Simulation summary

- gas-phase dissociative ionization e⁻ + GeCp(OH) → Ge(OH) + Cp⁺ + 2 e⁻: CCSD(T)//ωB97X-D3(BJ) (remark: not checked against measurements) E_th (thermochemical, 0 K) 11.23 eV
- gas-phase reaction Co(Me-amd)2 → Co(Me-amd)(CH3) + CH3NCNCH3, Me-amd: N,N'-dimethylacetamidinate: RPBE//PBE0-D3(BJ) (remark: not checked against measurements; a ground state's spin is unsure) reaction enthalpy at 298 K 156.7 kJ mol⁻¹
- the aqueous cleavage of the Si-C bond of SiF3-CH3 (a cluster model of a low-k organosilicate) by acid hydrolysis with H3O⁺, no further explicit waters, etchant at 1 mol/L, direct path with no adduct: B3LYP-D4/C-PCM (remark: this method missed its lab check; with so few waters the separated reactants lie too high, so the etchant seems too reactive) free energy rise between the two structures that determine the ωB97M-V barrier (25 °C) 200.8 kJ mol⁻¹
- LuRh₃C [Pm-3m, No. 221], relaxed using the r2SCAN functional: LAK + Boltzmann transport with a constant mean free path (remark: the same calculation in r2SCAN missed its lab check; the mean Hall coefficient's sign depends on the scattering that is assumed) low-field Hall coefficient R_0 at T = 295 K -15.2 ×10⁻¹⁰ m³/C
- the gas-phase dissociation MoS2 → MoS + S: r2SCAN-D4//ωB97X-D3(BJ) (remark: not checked against measurements) 0 K bond dissociation energy 4.76 eV
- the aqueous cleavage of the Si-Si bond of SiH2(OH)-Si(SiH3)(GeH3)2 (a cluster model of SiGe) by water, 3 further explicit waters, in pure water, direct path with no adduct: ωB97M-V/C-PCM//B3LYP-D4 (remark: this method missed its lab check; the change with temperature is unreliable) per-bond log10 TST rate (rate in s⁻¹) in water alone at T = 80 °C -1.8, per-bond log10 TST rate (rate in s⁻¹) in water alone at T = 160 °C -0.8
- gas-phase ion-pair formation e⁻ + MoCpCl(CO)2 → MoCp(CO)2⁺ + Cl⁻ + e⁻: r2SCAN-D4//ωB97X-D3(BJ) (remark: not checked against measurements; a ground state's spin is unsure) E_th (thermochemical, 0 K) 7.43 eV
- the gas-phase reaction YMe3 + NH3 → YMe2(NH2) + CH4: ωB97M(2)//PBE0-D3(BJ) (remark: not checked against measurements) reaction enthalpy at 298 K -128.8 kJ mol⁻¹